Calculated properties

r²SCAN+D3(BJ)-ATM predicts that a La2Pt2Au(101) slab in #127 (12.1 Å thick layer) (remark: doubtful: it includes the strain energy of another functional's geometry) has a surface energy σ of 1.27 J m⁻².